Simulation summary

## MnPbTeO₆(11-20) surface (P312, #149), 7.7 Å thick
GGA-PBEsol results
remark: not the ground state
largest local spin magnetic moment μ_spin: 2.458 μ_B

## AmOBr, nanosheet
PBEsol+U results
largest local spin magnetic moment μ_spin: 5.319 μ_B

## Zr₂TaFe, (110) thin film, roughly 9 angstroms thick
r²SCAN results
remark: doubtful
largest local spin magnetic moment μ_spin: 2.000 μ_B

## MgV₂P₂O₁₀ (C2/m, #12)
r²SCAN results
largest local spin magnetic moment μ_spin: 0.788 μ_B